Computed values

At the GGA-PBEsol level, MgAl₂O₄ spinel shows a hole conductivity effective mass (directional harmonic mean) of 2.479 m_0.
At the GGA-PBE level, AlN (F4̄3m) (remark: doubtful) shows a hole conductivity effective mass (directional harmonic mean) of 0.667 m_0.
At the GGA-PBE level, ScYGaN₃ (P3m1) shows a hole conductivity effective mass (directional harmonic mean) of 0.630 m_0, a Hill shear modulus of 88.24 GPa, a Hill Young's modulus EH of 228.4 GPa, an elastic tensor component C11 of 340.5 GPa and an elastic tensor component C12 of 125.6 GPa.
At the WC level, α-Zr₂N₂S (-1% biaxial strain in the (0001) plane) shows a hole conductivity effective mass (directional harmonic mean) of 0.410 m_0.
At the r²SCAN level, AlAs (-2.4% biaxial strain in the (110) plane, other dimensions held) shows a hole conductivity effective mass (directional harmonic mean) of 0.281 m_0, an energy relative to the unstrained structure of 16.32 meV/atom and a mean in-plane stress (negative in compression) of -4.942 GPa.
At the BLYP level, 4H-ZnS (P6₃mc) shows a hole conductivity effective mass (directional harmonic mean) of 0.408 m_0. Measurements on ZnS (phase not stated) find a hole mass of 0.59 m_e.
At the TASK level, Cs2NaYCl6 (Fm-3m) (remark: doubtful) shows a hole conductivity effective mass (directional harmonic mean) of 2.057 m_0.
According to LDA, BeWO₄ (F4̄3m) (remark: doubtful) has a hole conductivity effective mass (directional harmonic mean) of 2.313 m_0.
According to GGA-PBEsol, parascandolaite (KMgF₃) (at 3 GPa) (remark: doubtful) has a hole conductivity effective mass (directional harmonic mean) of 2.363 m_0.
According to LDA, cubic BAs (F-43m) has a hole conductivity effective mass (directional harmonic mean) of 0.241 m_0.
According to GGA-PBEsol, YGaN₂ (P3m1) (-2.25% biaxial strain in the (11-20) plane, other dimensions held) (remark: doubtful) has a hole conductivity effective mass (directional harmonic mean) of 1.912 m_0.
At the LDA level, rock-salt LiCl (Fm-3m) (+2.4% biaxial strain in the (001) plane) (remark: doubtful) shows a hole conductivity effective mass (directional harmonic mean) of 1.098 m_0.
At the PBE+D3 level, ZnTe (+3% uniaxial strain along [111]) shows a hole conductivity effective mass (directional harmonic mean) of 0.185 m_0, an energy relative to the unstrained structure of 5.945 meV/atom and a σ_uniaxial (tensile > 0) of 2.316 GPa. As measured, unstrained ZnTe (zincblende, F-43m) has a hole mass of 0.6 m_e.
At the GGA-PBEsol level, RbICl₂ (R3̄m) (on the lattice of CsICl2) shows a hole conductivity effective mass (directional harmonic mean) of 1.367 m_0.
According to rSCAN, hexagonal Na₃Sb (P6₃/mmc) (-1% biaxial strain in the (0001) plane) has a hole conductivity effective mass (directional harmonic mean) of 0.320 m_0, an energy relative to the unstrained structure of 1.129 meV/atom and a mean in-plane stress (negative in compression) of -0.615 GPa.
At the mBJ level, NaNCO (R3m) (+1.5% biaxial strain in the (0001) plane, other dimensions held) shows a hole conductivity effective mass (directional harmonic mean) of 3.506 m_0.
According to GGA-PBEsol, InAlO3 (R3m) (+2.4% biaxial strain in the (0001) plane, other dimensions held) (remark: doubtful) has a hole conductivity effective mass (directional harmonic mean) of 1.662 m_0.
According to WC, KO₃Br (R3m) has a hole conductivity effective mass (directional harmonic mean) of 1.584 m_0.
At the GGA-PBEsol level, Li₂CuSb (F4̄3m) shows a hole conductivity effective mass (directional harmonic mean) of 0.137 m_0.
According to LAK, ScAlGaN3 (P3m1) has a hole conductivity effective mass (directional harmonic mean) of 0.736 m_0.
According to GGA-PBEsol, InP has a hole conductivity effective mass (directional harmonic mean) of 0.111 m_0, a Hill shear modulus of 32.27 GPa, a Hill Young's modulus EH of 83.42 GPa, an elastic tensor component C11 of 94.77 GPa and an elastic tensor component C12 of 53.09 GPa. Experiment gives it a hole mass of 0.6 m_e (298 K, density-of-states), a shear modulus of 34 GPa, a Young's modulus of 86 GPa, a C11 of 102 GPa (cubic, single crystal, 298 K) and a C12 of 57.6 GPa (cubic ZnS structure).
According to GGA-PBE, Li₂PdO₂ (Immm) (-2.25% uniaxial strain along [010]) (remark: doubtful) has a hole conductivity effective mass (directional harmonic mean) of 2.446 m_0.
According to GGA-PBEsol, antifluorite Na₂O (remark: doubtful) has a hole conductivity effective mass (directional harmonic mean) of 4.755 m_0.
At the GGA-PBE level, NaYSe2 (R-3m) shows a hole conductivity effective mass (directional harmonic mean) of 0.440 m_0.
According to vdW-DF-cx, GeSiC2 (P-4m2) has a hole conductivity effective mass (directional harmonic mean) of 0.407 m_0.
At the PW91 level, GaAl₂SbAs₂ (I4̄m2) shows a hole conductivity effective mass (directional harmonic mean) of 0.152 m_0.
At the PBE+D3(BJ) level, cadmoselite (CdSe) shows a hole conductivity effective mass (directional harmonic mean) of 0.190 m_0. Experiment gives it a hole mass of 0.6 m_e (density-of-states).
At the PBEsol+D3 level, Cd3S2Se (I-4m2) shows a hole conductivity effective mass (directional harmonic mean) of 0.256 m_0.
At the rSCAN level, YAlN₂ (P3m1) (+2% biaxial strain in the (0001) plane) (remark: doubtful) shows a hole conductivity effective mass (directional harmonic mean) of 2.184 m_0.
According to RPBE+D3, CaZn₂P₂ (P3̄m1) (-1% uniaxial strain along [0001]) has a hole conductivity effective mass (directional harmonic mean) of 0.232 m_0, an energy relative to the unstrained structure of 0.671 meV/atom and a σ_uniaxial (tensile > 0) of -1.020 GPa.
At the GGA-PBEsol level, ordered Mg₀.₇₅Zn₀.₂₅Se (P4̄3m) shows a hole conductivity effective mass (directional harmonic mean) of 0.415 m_0, a Hill shear modulus of 17.08 GPa, a Hill Young's modulus EH of 46.15 GPa, a maximum phonon frequency at Γ (simulation cell) of 305.0 cm⁻¹, a ZnSe–MgSe mixing energy (F4̄3m endmembers as reference) of 11.82 meV/atom and a Voigt-Reuss-Hill Poisson ratio ν_VRH of 0.351.
According to WC, Ba₂AsCl (R3̄m) (remark: doubtful) has a hole conductivity effective mass (directional harmonic mean) of 1.168 m_0.